Simulation summary

[DFT-r2SCAN] La4InGaN2 [P-6m2]: elastic constant C33 = 103.8 GPa, elastic constant C44 = 18.69 GPa, Poisson's ratio (Hill average) = 0.412, longitudinal speed of sound in a polycrystal = 3.539 km/s, transverse speed of sound in a polycrystal = 1.367 km/s, elastic Debye temperature = 157.6 K
[DFT-HSE06] gadolinium orthogallate (GdGaO3) [Pm-3m, no. 221]: calculated band gap = 4.0 eV
[evGW0@r2SCAN] NiAs-type baria [P63/mmc, no. 194], -2.4% (11-20) biaxial strain: onset of strong absorption (10 per μm) = 5.060 eV, reflectance at 589 nm = 11.67 %, refractive index at 589 nm = 2.038, extinction coefficient at 589 nm = 0.000, refractive index at 193 nm = 2.477, extinction coefficient at 193 nm = 0.893 [measured: unstrained BaO (cubic, Fm-3m): refractive index = 1.9841 (single crystal, at 589 nm, 298 K)]
[DFT-r2SCAN] MnRh2WO8 [Cmmm], -1.2% biaxial strain in the (100) plane: longest distance from W to its first shell of neighbours = 1.925 Å, strain normal to the (100) plane = 0.532 %
[DFT-HSE06] α-yttrium sulfofluoride: bulk modulus = 112 GPa
[PBEsol+DMFT] HfFe2 [Fd-3m], on the lattice of HfMo2: largest lasting moment of a d shell in the paramagnet = 1.676 μB, largest instantaneous moment of a d shell = 2.372 μB, mass enhancement of the quasiparticles = 3.591
[DFT-PBEsol] SrCaCr2O8 [I-4m2]: bulk modulus = 70 GPa
[DFT-PBEsol] LiRhSe2 [R-3m, no. 166]: calculated smallest direct gap = 0.670 eV
[DFT-PBEsol] TaFeNi2 [P4/mmm]: density of states within about 0.2 eV of the Fermi level = 0.903 states/eV per atom, mean Fermi velocity = 1.839 10⁵ m/s, spin polarisation near the Fermi level = -71.74 %, shear modulus (Hill average) = 119.6 GPa, Young's modulus (Hill average) = 308.4 GPa, elastic constant C11 = 333.4 GPa
[TASK] IrPt4Ag3 [P3m1, no. 156]: density of states within about 0.2 eV of the Fermi level = 0.849 states/eV per atom, spin polarisation near the Fermi level = -14.29 %, largest spin moment on one atom = 0.765 μB
[PET-OMat-S (machine-learned potential)] V4CrMn [P4/mmm]: elastic constant C44 = 38.97 GPa, Poisson's ratio (Hill average) = 0.368, longitudinal speed of sound in a polycrystal = 6.423 km/s, transverse speed of sound in a polycrystal = 2.932 km/s, elastic Debye temperature = 423.7 K
[optB86b-vdW] Fe6GaTl [P4/mmm, no. 123] (remark: doubtful: it includes the strain energy of another functional's geometry): energy of formation = 0.1 eV per atom